Calculated properties

Li$_2$TeI$_6$ (R-3)
functional: r2SCAN+rVV10
m$_h$* along the heaviest direction: 2.21 mₑ
DOS effective mass m$_d$* for holes: 5.99 mₑ
energy separation to the next band at the valence band maximum: 0.16 eV
smallest energy separation to the next band among states near the valence band maximum: 0.04 eV
avg. intralayer hole eff. mass: 1.66 mₑ

Li$_2$BaSrBi$_2$ (P-6m2)
functional: r2SCAN+rVV10
m$_h$* along the heaviest direction: 0.65 mₑ
energy separation to the next band at the valence band maximum: 0.11 eV
minimum CB to CB+1 separation ΔE$_{min}$ around the CBM: 0.09 eV
smallest energy separation to the next band among states near the valence band maximum: 0.03 eV
max(⟨m$_e$*⟩, ⟨m$_h$*⟩): 0.42 mₑ
contrast between the preferred directions of electrons and holes: 22.3

AgPt$_2$Se$_3$ (P-3m1)
functional: r2SCAN+rVV10
m$_h$* along the heaviest direction: 1.04 mₑ
energy separation to the next band at the valence band maximum: 0.54 eV
minimum CB to CB+1 separation ΔE$_{min}$ around the CBM: 1.24 eV
smallest energy separation to the next band among states near the valence band maximum: 0.19 eV
max(⟨m$_e$*⟩, ⟨m$_h$*⟩): 0.85 mₑ
contrast between the preferred directions of electrons and holes: 2.0

TlCaYSe$_3$ (Imm2)
functional: r2SCAN+rVV10
m$_h$* along the heaviest direction: 3.58 mₑ
energy separation to the next band at the valence band maximum: 1.49 eV
minimum CB to CB+1 separation ΔE$_{min}$ around the CBM: 0.28 eV
smallest energy separation to the next band among states near the valence band maximum: 1.42 eV

MnBr3 (R3)
functional: r2SCAN+rVV10
m$_h$* along the heaviest direction: 9.85 mₑ
energy separation to the next band at the valence band maximum: 0.15 eV
minimum CB to CB+1 separation ΔE$_{min}$ around the CBM: 0.12 eV
smallest energy separation to the next band among states near the valence band maximum: 0.00 eV

antifluorite Rb2O (Fm-3m)
functional: DFT (r2SCAN)
m$_h$* along the heaviest direction: 4.33 mₑ
energy separation to the next band at the valence band maximum: 0.00 eV
minimum CB to CB+1 separation ΔE$_{min}$ around the CBM: 3.09 eV
smallest energy separation to the next band among states near the valence band maximum: 0.00 eV

CaPbS2 (P4/mmm)
functional: DFT (r2SCAN)
m$_h$* along the heaviest direction: 0.15 mₑ
energy separation to the next band at the valence band maximum: 2.10 eV
minimum CB to CB+1 separation ΔE$_{min}$ around the CBM: 0.36 eV
smallest energy separation to the next band among states near the valence band maximum: 2.00 eV
average effective mass of the heavier carrier (r2SCAN): 0.18 mₑ

InGa$_2$AlSb$_4$ (Pmn2$_1$)
functional: r2SCAN+rVV10
m$_h$* along the heaviest direction: 1.02 mₑ
energy separation to the next band at the valence band maximum: 0.13 eV
minimum CB to CB+1 separation ΔE$_{min}$ around the CBM: 0.02 eV
max(⟨m$_e$*⟩, ⟨m$_h$*⟩): 0.32 mₑ
contrast between the preferred directions of electrons and holes: 8.3

Zn3BeTe4 (I-42m)
functional: DFT (r2SCAN)
m$_h$* along the heaviest direction: 0.504 mₑ
energy separation to the next band at the valence band maximum: 0.00 eV
complexity factor N$_v$*K* for electrons: 2.5

LiBa$_2$AlS$_4$ (P2$_1$/m)
functional: r2SCAN+rVV10
m$_h$* along the heaviest direction: 8.89 mₑ
energy separation to the next band at the valence band maximum: 0.21 eV
smallest direct gap between the first and second conduction bands near the band edge: 1.08 eV
smallest energy separation to the next band among states near the valence band maximum: 0.09 eV

paraelectric PbBi$_2$Ta$_2$O$_9$
functional: DFT (r2SCAN)
remark: or more
m$_h$* along the heaviest direction: 50 mₑ

ordered Mg$_{0.5}$Cd$_{0.5}$Br$_2$ (R-3m)
functional: DFT (r2SCAN)
m$_h$* along the heaviest direction: 18.87 mₑ
energy separation to the next band at the valence band maximum: 0.00 eV
minimum CB to CB+1 separation ΔE$_{min}$ around the CBM: 1.56 eV
smallest energy separation to the next band among states near the valence band maximum: 0.00 eV
⟨m$_h$*⟩ parallel to the layers (r²SCAN): 2.47 mₑ

half-Heusler LuPtSb (F-43m)
functional: r2SCAN+rVV10
m$_h$* along the heaviest direction: 0.21 mₑ
energy separation to the next band at the valence band maximum: 0.00 eV
minimum CB to CB+1 separation ΔE$_{min}$ around the CBM: 1.38 eV
smallest energy separation to the next band among states near the valence band maximum: 0.00 eV
max(⟨m$_e$*⟩, ⟨m$_h$*⟩): 0.21 mₑ

Ca3SbN (Pm-3m)
functional: DFT (r2SCAN)
m$_h$* along the heaviest direction: 0.32 mₑ
energy separation to the next band at the valence band maximum: 0.00 eV
minimum CB to CB+1 separation ΔE$_{min}$ around the CBM: 0.00 eV
smallest energy separation to the next band among states near the valence band maximum: 0.00 eV
splitting between the spin-up and spin-down conduction band minima: 0.00 eV
splitting between the spin-up and spin-down valence band maxima: 0.00 eV

ZnIn$_4$SeS$_4$ (R3m)
functional: r2SCAN+rVV10
remark: or more
m$_h$* along the heaviest direction: 50 mₑ

CsHgCl$_3$ (P3$_2$21)
functional: r2SCAN+rVV10
m$_h$* along the heaviest direction: 1.13 mₑ
energy separation to the next band at the valence band maximum: 0.70 eV
minimum CB to CB+1 separation ΔE$_{min}$ around the CBM: 1.91 eV
smallest energy separation to the next band among states near the valence band maximum: 0.46 eV
m*$_{max}$ (electrons and holes, all directions): 1.13 mₑ
max(m*$_{DOS}$,e, m*$_{DOS}$,h): 1.96 mₑ

KFeSe$_2$ (C2/m)
functional: DFT (r2SCAN)
m$_h$* along the heaviest direction: 5.285 mₑ
energy separation to the next band at the valence band maximum: 0.24 eV

TlIn2Cl3 (Cmcm)
functional: DFT (r2SCAN)
m$_h$* along the heaviest direction: 2.08 mₑ
DOS effective mass m$_d$* for holes: 0.92 mₑ
energy separation to the next band at the valence band maximum: 0.95 eV
smallest energy separation to the next band among states near the valence band maximum: 0.66 eV
avg. intralayer hole eff. mass: 0.34 mₑ

Na$_2$Sb$_4$O$_7$ (C2/c)
functional: DFT (r2SCAN)
m$_h$* along the heaviest direction: 2.68 mₑ
energy separation to the next band at the valence band maximum: 0.22 eV
minimum CB to CB+1 separation ΔE$_{min}$ around the CBM: 0.00 eV
smallest energy separation to the next band among states near the valence band maximum: 0.02 eV
splitting between the spin-up and spin-down conduction band minima: 0.00 eV
splitting between the spin-up and spin-down valence band maxima: 0.00 eV

PbS (C2/m)
functional: DFT (r2SCAN)
m$_h$* along the heaviest direction: 0.53 mₑ
energy separation to the next band at the valence band maximum: 0.35 eV
minimum CB to CB+1 separation ΔE$_{min}$ around the CBM: 0.11 eV
smallest energy separation to the next band among states near the valence band maximum: 0.22 eV
splitting between the spin-up and spin-down conduction band minima: 0.00 eV
splitting between the spin-up and spin-down valence band maxima: 0.00 eV
experimental value: PbS (Fm-3m): hole mass = 0.1 m_e (approximate)

MgIn$_2$GeO$_6$ (R3)
functional: DFT (r2SCAN)
m$_h$* along the heaviest direction: 4.82 mₑ
DOS effective mass m$_d$* for holes: 12.70 mₑ
energy separation to the next band at the valence band maximum: 0.25 eV
smallest energy separation to the next band among states near the valence band maximum: 0.02 eV

Sr2PbO4-type Cd$_2$SnO$_4$
functional: DFT (r2SCAN)
m$_h$* along the heaviest direction: 41.51 mₑ
energy separation to the next band at the valence band maximum: 0.02 eV
minimum CB to CB+1 separation ΔE$_{min}$ around the CBM: 2.94 eV
smallest energy separation to the next band among states near the valence band maximum: 0.00 eV
max(⟨m$_e$*⟩, ⟨m$_h$*⟩): 2.91 mₑ

SiPCl (Pmn21)
functional: r2SCAN+rVV10
m$_h$* along the heaviest direction: 2.84 mₑ
energy separation to the next band at the valence band maximum: 0.08 eV
minimum CB to CB+1 separation ΔE$_{min}$ around the CBM: 1.27 eV
smallest energy separation to the next band among states near the valence band maximum: 0.00 eV
limited conduction-band density-of-states mass: 0.62 mₑ

HfS3 (P21/m)
functional: r2SCAN+rVV10
m$_h$* along the heaviest direction: 4.95 mₑ
energy separation to the next band at the valence band maximum: 0.22 eV
minimum CB to CB+1 separation ΔE$_{min}$ around the CBM: 0.64 eV
smallest energy separation to the next band among states near the valence band maximum: 0.01 eV
avg. intralayer electron eff. mass: 0.45 mₑ